Simulation summary

According to HSE03, neutral interstitial oxygen (Oᵢ) in Ni₅PdFe₆ in Cmmm, no. 65 (36 atoms per supercell) has a maximum local spin moment of 3.244 μ_B.
At the r2SCAN+rVV10 level, VNiNa₂F₇ in Imma, no. 74 (remark: not the ground state) shows a maximum local spin moment of 1.750 μ_B.
According to GGA-PBEsol, TlGdSe₂ in R3̄m, no. 166 has a maximum local spin moment of 6.934 μ_B.
According to HSE, the (100) surface plane of NiCuSrF₆ in C2, no. 5 (10.8 Å slab) has a maximum local spin moment of 1.792 μ_B.